Calculated properties

RhCo6Pt (space group #187) was studied in DFT-LDA, where its density of states within about 0.2 eV of the Fermi level equals 0.965 states/eV per atom, its spin polarisation near the Fermi level equals -21.22 % and its largest spin moment on one atom equals 1.714 μB.

In2Al6Sb5As3 (space group #156) was studied in HSE, where its theoretical smallest direct gap equals 0.344 eV.

Within M11, CuCd2GaSe4 (space group #31) (remark: doubtful) is found to have an extinction coefficient at 589 nm of 0.000.

Ru3CoAl4 (space group #139) (+1.5% biaxial strain in the (110) plane, other dimensions held) was studied in GGA-PBEsol, where its density of states within about 0.2 eV of the Fermi level equals 0.697 states/eV per atom, its energy relative to the unstrained cell equals 8.178 meV/atom and its mean in-plane stress, positive in tension equals 6.807 GPa.

Within DFT-LDA, Na2H16SO12 (space group P-1) (+0.75% biaxial strain in the (001) plane) is found to have a theoretical smallest direct gap of 5.084 eV.

La2AlTe (space group #166) was studied in DFT-LDA, where its density of states within about 0.2 eV of the Fermi level equals 0.657 states/eV per atom and its mean Fermi velocity equals 3.461 10⁵ m/s.

Within PET-OMat-S (machine-learned potential), MgSc2Rh (space group P4/mmm) (on the lattice of MgSc2Co) is found to have a shear modulus (Hill average) of 19.66 GPa, a Young's modulus (Hill average) of 52.19 GPa, an elastic constant C11 of 141.6 GPa, an elastic constant C12 of 42.94 GPa, an elastic constant C13 of 72.76 GPa and an elastic constant C33 of 58.56 GPa.

H3Se2 (space group #1) (at 3 GPa) was studied in r2SCAN+D3(BJ), where its theoretical band gap equals 2.0 eV.

Within HSE, InGa4P2As3 (space group #44) (-2% uniaxial strain along [010]) is found to have a longest distance from As to its first shell of neighbours of 2.593 Å and a mean transverse strain of 0.541 %.

Ca3Ga (space group P4/mmm) was studied in MS-B86bl, where its formation energy equals -0.2 eV/atom.

Within HSE06@PBE, Ge3Si (space group #12) (+1.5% uniaxial strain along [100]) is found to have a theoretical band gap of 0.9 eV.

Within GGA-PBEsol, Ba3GaO (space group Pm-3m) is found to have a theoretical band gap of 0.0 eV.

Within PET-OMat-S (machine-learned potential), Gd2Ni8SiGe (space group #71) is found to have a volume of 14 Å³/atom.

Within MACE-MPA-0 (machine-learned potential), VMnCoGe (space group #99) is found to have a shear modulus (Hill average) of 67.58 GPa, a Young's modulus (Hill average) of 178.4 GPa, an elastic constant C11 of 209.3 GPa, an elastic constant C12 of 152.8 GPa, an elastic constant C13 of 122.9 GPa and an elastic constant C33 of 273.2 GPa.

AuCuFe2O4 (space group P-6m2) (+2.4% biaxial strain in the (0001) plane) was studied in r²SCAN, where its volume equals 12 Å³/atom.

Within rev-vdW-DF2, Te3As4 (space group #166) is found to have a density of states within about 0.2 eV of the Fermi level of 0.089 states/eV per atom.